Calculated properties

Ni3Zn2Si [P4/mmm] | a learned potential, on a structure that the potential relaxed and DFT didn't | MLIP-relaxed volume (no DFT relaxation) 11.52 Å³ per atom | MLIP formation energy (MLIP-relaxed structure, no DFT relaxation) -0.366 eV/atom | MLP-predicted formation energy with respect to competing phases for a structure relaxed by the MLP only, without DFT 31 meV atom⁻¹
TiNb3Al8 [I4/mmm] | a learned potential, on a structure that the potential relaxed and DFT didn't | MLIP-relaxed volume (no DFT relaxation) 15.99 Å³ per atom | MLIP formation energy (MLIP-relaxed structure, no DFT relaxation) -0.399 eV/atom | MLP-predicted formation energy with respect to competing phases for a structure relaxed by the MLP only, without DFT 32 meV atom⁻¹
lutetium tritelluride [P21] | a learned potential, on a structure that the potential relaxed and DFT didn't | MLIP-relaxed volume (no DFT relaxation) 32.71 Å³ per atom | MLIP formation energy (MLIP-relaxed structure, no DFT relaxation) -0.877 eV/atom | MLP-predicted formation energy with respect to competing phases for a structure relaxed by the MLP only, without DFT 112 meV atom⁻¹
Ta4GaC2Sb2 [P63/mmc] | a learned potential, on a structure that the potential relaxed and DFT didn't | MLIP-relaxed volume (no DFT relaxation) 16.66 Å³ per atom | MLIP formation energy (MLIP-relaxed structure, no DFT relaxation) -0.480 eV/atom | MLP-predicted formation energy with respect to competing phases for a structure relaxed by the MLP only, without DFT 63 meV atom⁻¹
Zr2Ti2N3 [R-3m] | a learned potential, on a structure that the potential relaxed and DFT didn't | MLIP-relaxed volume (no DFT relaxation) 12.21 Å³ per atom | MLIP formation energy (MLIP-relaxed structure, no DFT relaxation) -1.597 eV/atom | MLP-predicted formation energy with respect to competing phases for a structure relaxed by the MLP only, without DFT 83 meV atom⁻¹
Zr13N14 [C2/m] | a learned potential, on a structure that the potential relaxed and DFT didn't | MLIP-relaxed volume (no DFT relaxation) 12.95 Å³ per atom | MLIP formation energy (MLIP-relaxed structure, no DFT relaxation) -1.768 eV/atom | MLP-predicted formation energy with respect to competing phases for a structure relaxed by the MLP only, without DFT 88 meV atom⁻¹
BeHfN2 [P21] | a learned potential, on a structure that the potential relaxed and DFT didn't | MLIP-relaxed volume (no DFT relaxation) 10.34 Å³ per atom | MLIP formation energy (MLIP-relaxed structure, no DFT relaxation) -1.447 eV/atom | MLP-predicted formation energy with respect to competing phases for a structure relaxed by the MLP only, without DFT 108 meV atom⁻¹
CuSiO3 [R-3] | a learned potential, on a structure that the potential relaxed and DFT didn't | MLIP-relaxed volume (no DFT relaxation) 15.46 Å³ per atom | MLIP formation energy (MLIP-relaxed structure, no DFT relaxation) -2.191 eV/atom | MLP-predicted formation energy with respect to competing phases for a structure relaxed by the MLP only, without DFT 27 meV atom⁻¹